We ran harmonic transition-state theory on r2SCAN+rVV10//rev-vdW-DF2 on chlorine loss from adsorbed SiCl2CH3 (SiCl2CH3* → SiClCH3* + Cl*) on the Si/Ti-terminated C54-TiSi2(131) slab with bulk axes a < b < c (remark: the same calculation in rev-vdW-DF2 missed its lab check on barriers) and found that its log10 of the forward rate constant in s⁻¹ at 200 °C is 12.0, its log10 of the forward rate constant in s⁻¹ at 300 °C is 12.2, its log10 of the forward rate constant in s⁻¹ at 400 °C is 12.3 and its log10 kb (s⁻¹ per site, unit coverages) at 300 °C is 7.6.

We ran harmonic transition-state theory on RPBE//rev-vdW-DF2 on the reaction Zr(N(CH3)2)2* + H* → Zr(N(CH3)2)* + HN(CH3)2* on Al-terminated D023-ZrAl3(110) (remark: the saddle is only one stage's, and another may be higher; DFT didn't follow the whole path) and found that its common logarithm of the rate constant of the forward reaction in s⁻¹ per site, at 200 °C and unit coverages is 2.1, its common logarithm of the rate constant of the forward reaction in s⁻¹ per site, at 300 °C and unit coverages is 4.2, its common logarithm of the rate constant of the forward reaction in s⁻¹ per site, at 400 °C and unit coverages is 5.7 and its log10 kb (s⁻¹ per site, unit coverages) at 300 °C is 5.6.

When the reaction Cu(P(CH3)3)(acac)* → Cu(CH3C(O)CHC(CH2)O)(P(CH3)3)* + H* on Al-terminated θ-CuAl2(001) precovered with 1.6 acac per nm² (1.83 nm² cell, acac: acetylacetonate) is calculated with harmonic transition-state theory on r2SCAN+rVV10//rev-vdW-DF2 (remark: the same calculation in rev-vdW-DF2 missed its lab check on clean surfaces' barriers; the surface itself rearranges; an adsorbed state may be short-lived; it may split as it lands; may be too fast, as any rise to the separated fragments isn't counted), the log10 of the forward rate constant in s⁻¹ at 200 °C is -3.4, the log10 of the forward rate constant in s⁻¹ at 300 °C is -0.5 and the log10 of the forward rate constant in s⁻¹ at 400 °C is 1.5.

We ran harmonic transition-state theory on r2SCAN+rVV10//rev-vdW-DF2 on IrO(hfac)(ads) → Ir(hfac)(ads) + O(ads) on Ir(100) (hfac: hexafluoroacetylacetonate) (remark: the same calculation in rev-vdW-DF2 missed its lab check on barriers; the barrier may be far too high, as the path may not begin at the reactant's lowest pose) and found that its log10 of the forward rate constant in s⁻¹ at 200 °C is 5.5, its log10 of the forward rate constant in s⁻¹ at 300 °C is 6.8, its log10 of the forward rate constant in s⁻¹ at 400 °C is 7.6 and its log10 kb (s⁻¹ per site, unit coverages) at 300 °C is 5.6.

We ran harmonic transition-state theory on rev-vdW-DF2 on the reaction Co(cyclo[CCHCHCHCH])(Cp)* → Co(Cp)* + cyclo[CCHCHCHCH]* on Al/Co-terminated CoAl(110) (remark: this method missed its lab check on barriers; an adsorbate's ring lies on the surface, and has nearly left its metal; the program warned about an electronic state) and found that its log10 of the forward rate constant in s⁻¹ at 200 °C is 4.0, its log10 of the forward rate constant in s⁻¹ at 300 °C is 5.6 and its log10 of the forward rate constant in s⁻¹ at 400 °C is 6.8.

We ran harmonic transition-state theory on r2SCAN+rVV10//rev-vdW-DF2 on SiH(CH3)3* → Si(CH3)3* + H* on Ru(0001) precovered with 9.8 O/nm² (A = 1.02 nm²) (remark: the same calculation in rev-vdW-DF2 missed its lab check on clean surfaces' barriers; may be too fast, as any rise to the separated fragments isn't counted) and found that its log10 of the forward rate constant in s⁻¹ at 200 °C is 10.0, its log10 of the forward rate constant in s⁻¹ at 300 °C is 10.4 and its log10 of the forward rate constant in s⁻¹ at 400 °C is 10.6.

We ran harmonic transition-state theory on optB88-vdW//rev-vdW-DF2 on the surface dissociation step Hf(CH3)* + * → Hf(CH2)* + H* on Hf/N-terminated HfN(100) (remark: the same calculation in rev-vdW-DF2 missed its lab check on barriers; the barrier may be too low, as DFT didn't follow the whole path) and found that its log10 of the forward rate constant in s⁻¹ at 200 °C is 7.5, its log10 of the forward rate constant in s⁻¹ at 300 °C is 8.4, its log10 of the forward rate constant in s⁻¹ at 400 °C is 9.0 and its log10 kb (s⁻¹ per site, unit coverages) at 300 °C is 4.8.

When the elementary step MoI4* + Al* ⟶ MoI3* + AlI* on Al-precovered Mo(110) at 14.3 Al per nm² (A = 1.12 nm²) is calculated with harmonic transition-state theory on r2SCAN+rVV10//rev-vdW-DF2 (remark: the same calculation in rev-vdW-DF2 missed its lab check on clean surfaces' barriers; may be too fast, as any rise to the separated fragments isn't counted), the common logarithm of the rate constant of the forward reaction in s⁻¹ per site, at 200 °C and unit coverages is 4.6, the common logarithm of the rate constant of the forward reaction in s⁻¹ per site, at 300 °C and unit coverages is 6.0 and the common logarithm of the rate constant of the forward reaction in s⁻¹ per site, at 400 °C and unit coverages is 7.0.

We ran harmonic transition-state theory on optB88-vdW//rev-vdW-DF2 on the reaction SiH2N(C(CH3)(NCH3))(CH3)* → Me-amd* + SiH2* on Co/Si-terminated CoSi2(110) (Me-amd: N,N'-dimethylacetamidinate) (remark: the same calculation in rev-vdW-DF2 missed its lab check on barriers) and found that its log10 of the forward rate constant in s⁻¹ at 200 °C is 8.3, its log10 of the forward rate constant in s⁻¹ at 300 °C is 9.2, its log10 of the forward rate constant in s⁻¹ at 400 °C is 9.9 and its log10 kb (s⁻¹ per site, unit coverages) at 300 °C is 7.6.

We ran harmonic transition-state theory on rev-vdW-DF2 on the reaction AlH3(N(CH3)3)* → AlH3* + N(CH3)3* on Rh(111) precovered with 1.9 acac per nm² (1.57 nm² cell, acac: acetylacetonate) (remark: this method missed its lab check on clean surfaces' barriers; it may split as it lands; the barrier may be too high, as the path starts above the reactants' lowest state; only an estimate, as no saddle converged; may be too fast, as any rise to the separated fragments isn't counted) and found that its log10 of the forward rate constant in s⁻¹ at 200 °C is -9.4, its log10 of the forward rate constant in s⁻¹ at 300 °C is -5.5 and its log10 of the forward rate constant in s⁻¹ at 400 °C is -2.7.

When NH3* + O* → NH2* + OH* on Al-terminated Ni2Al3(10-11) is calculated with harmonic transition-state theory on RPBE//rev-vdW-DF2, the common logarithm of the rate constant of the forward reaction in s⁻¹ per site, at 200 °C and unit coverages is 9.2, the common logarithm of the rate constant of the forward reaction in s⁻¹ per site, at 300 °C and unit coverages is 9.6, the common logarithm of the rate constant of the forward reaction in s⁻¹ per site, at 400 °C and unit coverages is 10.0 and the log10 kb (s⁻¹ per site, unit coverages) at 300 °C is 7.8.

We ran harmonic transition-state theory on rev-vdW-DF2 on the reaction Co(iPr-amd)2* + H* → Co(iPr-amd)* + HiPr-amd* on Co/Si-terminated CoSi(100) precovered with 10.2 H per nm² (1.56 nm² cell, HiPr-amd: N,N'-diisopropylacetamidine, iPr-amd: N,N'-diisopropylacetamidinate) (remark: this method missed its lab check on clean surfaces' barriers; close to its periodic image, so may depend on the cell's size; the barrier may be far too high, as the path may not begin at the reactant's lowest pose; may be too fast, as any rise to the separated fragments isn't counted) and found that its common logarithm of the rate constant of the forward reaction in s⁻¹ per site, at 200 °C and unit coverages is -1.5, its common logarithm of the rate constant of the forward reaction in s⁻¹ per site, at 300 °C and unit coverages is 1.2 and its common logarithm of the rate constant of the forward reaction in s⁻¹ per site, at 400 °C and unit coverages is 3.1.

When ScBr3* → ScBr2* + Br* on Al-precovered Al/Sc-terminated Al3Sc(111) (16.4 Al/nm²) (A = 1.16 nm²) is calculated with harmonic transition-state theory on optB88-vdW//rev-vdW-DF2 (remark: the same calculation in rev-vdW-DF2 missed its lab check on clean surfaces' barriers; the surface itself rearranges; the barrier may be too high, as the path starts above the reactants' lowest state; may be too fast, as any rise to the separated fragments isn't counted), the log10 of the forward rate constant in s⁻¹ at 200 °C is 0.6, the log10 of the forward rate constant in s⁻¹ at 300 °C is 2.7 and the log10 of the forward rate constant in s⁻¹ at 400 °C is 4.2.

We ran harmonic transition-state theory on RPBE//rev-vdW-DF2 on the reaction Ta(HN(CH3)2)(N(CH3)2)2(NH)* → Ta(N(CH3)2)2(NH)* + HN(CH3)2* on N-terminated ε-TaN(10-11) and found that its log10 of the forward rate constant in s⁻¹ at 200 °C is 13.0, its log10 of the forward rate constant in s⁻¹ at 300 °C is 13.1, its log10 of the forward rate constant in s⁻¹ at 400 °C is 13.1 and its log10 kb (s⁻¹ per site, unit coverages) at 300 °C is 0.2.

We ran harmonic transition-state theory on r2SCAN+rVV10//rev-vdW-DF2 on CH3CHCH2* → CH3CHCH* + H* on Al/Cu-terminated η2-CuAl(001) (axes b < c < a) (remark: the same calculation in rev-vdW-DF2 missed its lab check on barriers) and found that its log10 of the forward rate constant in s⁻¹ at 200 °C is 0.8, its log10 of the forward rate constant in s⁻¹ at 300 °C is 3.0, its log10 of the forward rate constant in s⁻¹ at 400 °C is 4.6, its log10 kb (s⁻¹ per site, unit coverages) at 300 °C is 7.7 and its log10 of the reactive sticking probability at 300 °C is -3.9.

We ran harmonic transition-state theory on r2SCAN+rVV10//rev-vdW-DF2 on the reaction Hf(CH3)2Cp2* + H* → Hf(CH3)Cp2* + CH4* on Si-terminated HfSi(210) (axes b < c < a) (remark: the same calculation in rev-vdW-DF2 missed its lab check on barriers; the saddle is only one stage's, and another may be higher; DFT didn't follow the whole path) and found that its common logarithm of the rate constant of the forward reaction in s⁻¹ per site, at 200 °C and unit coverages is -3.5, its common logarithm of the rate constant of the forward reaction in s⁻¹ per site, at 300 °C and unit coverages is -0.5, its common logarithm of the rate constant of the forward reaction in s⁻¹ per site, at 400 °C and unit coverages is 1.5 and its log10 kb (s⁻¹ per site, unit coverages) at 300 °C is -8.3.

When the reaction Ti(Cp)* → Ti(cyclo[CCHCHCHCH])* + H* on Si/Ti-terminated Ti5Si3(0001) is calculated with harmonic transition-state theory on optB88-vdW//rev-vdW-DF2 (remark: the same calculation in rev-vdW-DF2 missed its lab check on barriers), the log10 of the forward rate constant in s⁻¹ at 200 °C is 4.6, the log10 of the forward rate constant in s⁻¹ at 300 °C is 6.0 and the log10 of the forward rate constant in s⁻¹ at 400 °C is 6.9.

When the dissociation of adsorbed SiH3Cl into adsorbed SiH2Cl and H on the Cl-covered, Si-terminated NiSi2(111) surface (9.5 Cl nm⁻²) (A = 1.15 nm²) is calculated with harmonic transition-state theory on RPBE//rev-vdW-DF2 (remark: the surface itself rearranges; the layer rearranges into a higher form than its reference, and a lower one may exist; the reactant is unbound in this method, so this means little), the log10 of the forward rate constant in s⁻¹ at 200 °C is -17.4, the log10 of the forward rate constant in s⁻¹ at 300 °C is -12.4 and the log10 of the forward rate constant in s⁻¹ at 400 °C is -8.9.

We ran harmonic transition-state theory on r2SCAN+rVV10//rev-vdW-DF2 on the step Si2H6* + Br* → SiH3SiH2* + HBr* on tetragonal MoSi2(110) terminated by Mo/Si (remark: the same calculation in rev-vdW-DF2 missed its lab check on barriers; an adsorbate has partly split) and found that its common logarithm of the rate constant of the forward reaction in s⁻¹ per site, at 200 °C and unit coverages is 0.6, its common logarithm of the rate constant of the forward reaction in s⁻¹ per site, at 300 °C and unit coverages is 2.7, its common logarithm of the rate constant of the forward reaction in s⁻¹ per site, at 400 °C and unit coverages is 4.2 and its log10 kb (s⁻¹ per site, unit coverages) at 300 °C is 10.3.

When adsorbed SiH4 reacting with adsorbed F to give adsorbed SiH3 plus adsorbed HF on the Si-terminated (10-12) surface of NbSi2 precovered with 16.3 F per nm² (A = 1.53 nm²) is calculated with harmonic transition-state theory on optB88-vdW//rev-vdW-DF2 (remark: the same calculation in rev-vdW-DF2 missed its lab check on clean surfaces' barriers; the surface itself rearranges; it may split as it lands; the layer rearranges into a higher form than its reference, and a lower one may exist; the layer has a lower arrangement that the search missed; may include a further rebuilding of the surface; only an estimate, as no saddle converged), the common logarithm of the rate constant of the forward reaction in s⁻¹ per site, at 200 °C and unit coverages is -19.6, the common logarithm of the rate constant of the forward reaction in s⁻¹ per site, at 300 °C and unit coverages is -13.9 and the common logarithm of the rate constant of the forward reaction in s⁻¹ per site, at 400 °C and unit coverages is -9.9.

We ran harmonic transition-state theory on rev-vdW-DF2 on the reaction Ru(dmbd)(CO)3* → Ru(CH3C(CH)C(CH2)CH3)(CO)3* + H* on Al/Ru-terminated RuAl(110) (dmbd: 2,3-dimethylbutadiene) (remark: this method missed its lab check on barriers) and found that its log10 of the forward rate constant in s⁻¹ at 200 °C is 11.6, its log10 of the forward rate constant in s⁻¹ at 300 °C is 11.9, its log10 of the forward rate constant in s⁻¹ at 400 °C is 12.1, its log10 kb (s⁻¹ per site, unit coverages) at 300 °C is 1.5 and its log10 of the reactive sticking probability at 300 °C is 0.0.

We ran harmonic transition-state theory on RPBE//rev-vdW-DF2 on the reaction Co(tmeda)Cl2* → Co(tmeda)Cl* + Cl* on Co(0001) (tmeda: tetramethylethylenediamine) (remark: a bond is so stretched that an adsorbate may be little more than its pieces; the path may not begin at the reactant's pose; it probably has a faster way to split; no saddle was found on the path; further bonds break past the saddle) and found that its log10 of the forward rate constant in s⁻¹ at 200 °C is 12.3, its log10 of the forward rate constant in s⁻¹ at 300 °C is 12.5 and its log10 of the forward rate constant in s⁻¹ at 400 °C is 12.7.

We ran harmonic transition-state theory on rev-vdW-DF2 on the reaction Ni(CH2CHCH2)(Cp)* → Ni(CH2CHCH2)* + (Cp)* on Ni/Si-terminated NiSi(111) precovered with 2.6 H per nm² (A = 1.16 nm²) (remark: this method missed its lab check on clean surfaces' barriers; the layer rearranges into a higher form than its reference, and a lower one may exist; the barrier may be too high, as the path starts above the reactants' lowest state; DFT didn't follow the whole path; may be too fast, as any rise to the separated fragments isn't counted) and found that its log10 of the forward rate constant in s⁻¹ at 200 °C is 7.2, its log10 of the forward rate constant in s⁻¹ at 300 °C is 8.2 and its log10 of the forward rate constant in s⁻¹ at 400 °C is 9.0.

We ran harmonic transition-state theory on rev-vdW-DF2 on the reaction SiCl* → Cl* + Si* on Si-terminated tetragonal WSi2(112) precovered with 14.5 Si per nm² (A = 1.24 nm²) (remark: this method missed its lab check on clean surfaces' barriers; the surface itself rearranges; the layer rearranges into a lower form than its reference; the search may have missed a lower arrangement of the layer) and found that its log10 of the forward rate constant in s⁻¹ at 200 °C is 3.0, its log10 of the forward rate constant in s⁻¹ at 300 °C is 4.6 and its log10 of the forward rate constant in s⁻¹ at 400 °C is 5.8.

We ran harmonic transition-state theory on RPBE//rev-vdW-DF2 on the reaction Al(C2H5)2(Cp)* → Al(C2H5)(Cp)* + C2H5* on Al/Ir-terminated IrAl(110) (remark: an adsorbate's ring lies on the surface, and has nearly left its metal) and found that its log10 of the forward rate constant in s⁻¹ at 200 °C is 9.5, its log10 of the forward rate constant in s⁻¹ at 300 °C is 10.2, its log10 of the forward rate constant in s⁻¹ at 400 °C is 10.7 and its log10 kb (s⁻¹ per site, unit coverages) at 300 °C is 4.7.

We ran harmonic transition-state theory on RPBE//rev-vdW-DF2 on the reaction Mo(Cp)* + H* → Mo* + CpH* on Mo/N-terminated β-Mo2N(001) (remark: a lower minimum lies just before the saddle; only an estimate, as no saddle converged) and found that its common logarithm of the rate constant of the forward reaction in s⁻¹ per site, at 200 °C and unit coverages is -10.6, its common logarithm of the rate constant of the forward reaction in s⁻¹ per site, at 300 °C and unit coverages is -6.5 and its common logarithm of the rate constant of the forward reaction in s⁻¹ per site, at 400 °C and unit coverages is -3.7.